HISS gives the (110) surface of MgHN (space group Ama2) (8.8 Å film) (remark: doubtful: it includes the strain energy of another functional's geometry) a surface energy of 1.06 J m⁻².
DD-r2SCANH gives Zr substituting for Hf in CaHfS3 (space group Pnma) (1 in 8) a computed largest energy gap near the Fermi level of 2.496 eV and a computed gap between the highest occupied and lowest unoccupied levels of 2.496 eV.
HSE06 predicts that RbTlLaInO4 (space group P2/m) has an average distance between Tl and its 6 nearest neighbours of 2.970 Å.
HISS predicts that layered perovskite SRO214 has a DOS within ~0.4 eV of EF of 0.300 states/eV per atom.
PBEsol predicts that the (110) surface plane of vanadium(III) nitride (VN) (space group I41md, no. 109) (5.6 Å film) has a computed band gap Eg of 0.00 eV. When bulk VN (NaCl type, Fm-3m) is measured, the band gap is 0 eV (a metal, no gap).
r2SCAN+D4 predicts that a neutral O interstitial in Zn6S2SeTe3 (space group Cm) (36-atom cell, from the pure elements) has an E_f of -0.43 eV.
HSE06 gives a (110)-oriented film of ordered Ta2W0.5Mo0.5 (about 9 Å thick, with Fe for the outermost W) a DOS within ~0.2 eV of EF of 0.590 states/eV per atom.
r2SCAN+SOC predicts that the (100) surface of PdAu (space group Pmma) (4.7 Å film) has a DOS within ~0.2 eV of EF of 0.886 states/eV per atom.
r2SCAN+rVV10 gives Pd replacing Mo in molybdenum diphosphide (MoP2) (space group Cmc21, no. 36) (1 in 12) a ΔE_sub of 2.33 eV.
HSE06 gives ZnCdHgO3 (zinc cadmium mercury oxide) (space group C2/m, no. 12) (remark: doubtful) a mh* (harmonic average over directions) of 0.982 m_0.
LDA predicts that the (11-20) intermetallic SrAgCu2 surface (space group R3m, no. 160) (6.4 Å film) (remark: doubtful: it includes the strain energy of another functional's geometry) has a surface energy of 1.27 J m⁻².
vdW-DF2 gives the (11-20) surface of Mg2Cd2S3Te (space group P3m1) (8.4 Å film) a computed band gap Eg of 1.58 eV.